DFT results

crystal, space group, case, functional, remark, net spin within the atom's Voronoi cell [electrons]
rutile O2Sn, P42/mnm, "substitutional copper impurity at the tin site (Cu_Sn), charge 0, spin 3/2, about C2v symmetry, nucleus: Sn with 6 O at 2.02 to 2.22 Å, 3.92 Å from the atom with the most spin, mean of 2 alike", r2SCAN on HSE06 geometries, the ground state is unsure, -0.006
3C-SiC, F-43m, "Al on Si's site next to C on Si's site, 3C polytype, charge 0, spin 1/2, about Cs symmetry, nucleus: C with 4 Si at 1.88 to 1.89 Å, 2.98 Å from the atom with the most spin, mean of 2 alike", r2SCAN on HSE06 geometries, -, 0.052
ordered Hf0.5Zr0.5O2, Pc, "defect pair of a substitutional fluorine impurity at the oxygen site and a substitutional yttrium impurity at the zirconium site (F_O–Y_Zr), polar orthorhombic phase, Hf and Zr in alternate (001) planes, charge +1, spin 1/2, on the O site with 1 Hf and 2 Zr at a mean 2.11 Å, about C1 symmetry, nucleus: Y with 1 F at 2.20 Å and 6 O at 2.20 to 2.37 Å, part of the defect, 2.37 Å from the atom with the most spin", PBEsol on HSE06 geometries, "a lower, rearranged state exists", -0.002
monoclinic HfO2, P21/c, "Os on Hf's site, charge +1, spin 3/2, about C1 symmetry, nucleus: Os with 6 O at 1.89 to 2.05 Å, part of the defect and with the most spin", DD-PBE0 on HSE06 geometries, -, 2.114